Computed values

At the r2SCAN level, the (010) surface plane of TaVP2 (Imm2) (6.6 Å thick) shows a DOS near EF (about ±0.2 eV) of 0.537 states/eV per atom. According to PBEsol, the (11-20) surface plane of ferroelectric LiNbO3 (5.1 Å thick) has an electron affinity (EA) of 2.8 eV. As measured, LiNbO3 (R3c) has an electron affinity of 1.5 eV. At the PBE+D3(BJ) level, O substituting for Cl in HfNCl (R-3m) (under +1.6% of biaxial strain in the (0001) plane (on the ordered crystal's own axes), 25% O) shows a computed maximum gap around the Fermi energy of 1.477 eV and a computed E_LUMO − E_HOMO of 0.000 eV. As measured, undoped HfNCl (β, R-3m) has a band gap of 3.5 eV (indirect, approximate). At the PBEsol level, an isolated sheet of BiSbSeTe2 (remark: doubtful) shows an electron affinity (EA) of 4.9 eV. According to r2SCAN, a neutral interstitial hydrogen atom (H_i) in BaPbO3 (Imma) (30-atom host supercell) has a computed maximum gap around the Fermi energy of 0.200 eV and a computed E_LUMO − E_HOMO of 0.000 eV. According to PBE, a sheet of NbWTeS3 (remark: doubtful: it includes the strain energy of another functional's geometry) has an E_form of -0.7 eV atom⁻¹. At the PET-MAD-S 1.6 (machine-learned potential) level, CuAu-ordered In0.5Ga0.5Sb (P-4m2) shows an isotropic shear modulus μ (Hill approximation) of 23.67 GPa, a Young's modulus E in the Hill approximation of 60.25 GPa, a mixing enthalpy with respect to F-43m InSb and F-43m GaSb of 20.18 meV per atom, a Poisson's ratio νH in the Hill approximation of 0.273, a polycrystalline P-wave velocity of 3.688 km s⁻¹ and a S-wave velocity of the polycrystalline material of 2.062 km s⁻¹. At the PBEsol level, the (100) surface plane of Ag2CuSn (Pmn2_1) (4.6 Å thick) shows a work function φ of 4.5 eV. At the r²SCAN+D3(BJ)-ATM level, a neutral tellurium-site vacancy (V_Te) in ordered Ta0.5Nb0.5STe (P-6m2) (24-atom host supercell, chemical potentials taken from the elemental phases) shows a formation enthalpy of 1.5 eV. At the PBEsol level, a neutral oxygen-site vacancy (V_O) (site 2 of 4) in ordered Ba0.5Sr0.5TiO3 (Cm) (30-atom host supercell) shows an avg. 1NN radial relaxation around the defect (+ outward, − inward) of 0.171 Å and a largest host-atom relaxation distance of 0.246 Å. According to revPBE, the (100) surface plane of HfTiN (Cmmm) (13.9 Å thick) has a DOS near EF (about ±0.2 eV) of 0.606 states/eV per atom. At the PBE level, the (11-20) surface plane of CoFe (P-6m2) (3.7 Å thick) (remark: not the ground state) shows a DOS near EF (about ±0.2 eV) of 1.141 states/eV per atom and a maximum local spin moment of 2.920 μB. According to PBE, the (001) surface plane of rock-salt LaSe (Fm-3m) (9.2 Å thick) has a DOS near EF (about ±0.2 eV) of 0.454 states/eV per atom. At the PET-OMAD-S (machine-learned potential) level, the (100) surface of NaYBi (I4/mmm) (9.6 Å film) shows a surface energy of 0.6 J/m². At the PBEsol level, Sn3SiGe8 (P31m) shows a DOS near EF (about ±0.4 eV) of 0.135 states/eV per atom and a mixing enthalpy with respect to P3m1 SnGe3 and P3m1 SnSi3 of 5.039 meV per atom. According to PBEsol, the (100) surface plane of ordered PtSn0.5Si0.5 (Pmn2_1) (7.2 Å thick) has an average nearest-neighbor distance of 2.433 Å, a separation of the film's two opposite outermost atomic planes of 5.692 Å and a shortest interatomic distance of 2.320 Å.